First-principles data

HSE06 predicts that the (H_i–Al_Zr) defect complex in ordered Hf0.5Zr0.5O2 (space group #7) (polar orthorhombic phase, Hf and Zr in alternate (001) planes, charge -1, spin 1/2, about C1 symmetry, nucleus: Hf with 7 O at 2.05 to 2.27 Å, 3.28 Å from the atom with the most spin) (remark: hardly checked against measurements for such a metal; this charge is never the stable one; the isotropic part lacks core polarization) has a ¹⁷⁷Hf principal hyperfine coupling constant (smallest in magnitude) of -2.45 MHz, a ¹⁷⁷Hf principal hyperfine coupling constant (middle by magnitude) of -12.6 MHz and a largest-magnitude principal value of the ¹⁷⁷Hf hyperfine tensor of -14.4 MHz.
HSE06 predicts that W_Hf in orthorhombic HfO2 (space group #29) (charge -2, spin 1, about C1 symmetry, nucleus: Hf with 7 O at 2.08 to 2.27 Å, 3.78 Å from the atom with the most spin) (remark: hardly checked against measurements for such a metal; this charge is never the stable one; the electron may be partly the host's own; the isotropic part lacks core polarization) has a ¹⁷⁷Hf principal hyperfine coupling constant (smallest in magnitude) of 5.16 MHz, a ¹⁷⁷Hf principal hyperfine coupling constant (middle by magnitude) of 5.31 MHz and a largest-magnitude principal value of the ¹⁷⁷Hf hyperfine tensor of 6.39 MHz.
HSE06 predicts that the (V_Al–Hf_Al) defect complex in wurtzite AlN (charge 0, spin 1, about Cs symmetry, nucleus: Hf with 5 N at 1.95 to 2.60 Å, part of the defect, 4.3 Å from the atom with the most spin) (remark: the isotropic part lacks core polarization) has a ¹⁷⁷Hf principal hyperfine coupling constant (smallest in magnitude) of -0.44 MHz, a ¹⁷⁷Hf principal hyperfine coupling constant (middle by magnitude) of -1.14 MHz and a largest-magnitude principal value of the ¹⁷⁷Hf hyperfine tensor of -1.29 MHz.
HSE06 predicts that the (Hf_Si–Ge_Si) defect complex in quartz (SiO2) (space group #154) (charge -1, spin 1/2, about C1 symmetry, nucleus: Hf with 5 O at 1.92 to 2.55 Å, part of the defect, 3.14 Å from the atom with the most spin) (remark: a lower, rearranged state exists; the isotropic part lacks core polarization) has a ¹⁷⁷Hf principal hyperfine coupling constant (smallest in magnitude) of 3.31 MHz, a ¹⁷⁷Hf principal hyperfine coupling constant (middle by magnitude) of 3.70 MHz and a largest-magnitude principal value of the ¹⁷⁷Hf hyperfine tensor of 4.24 MHz.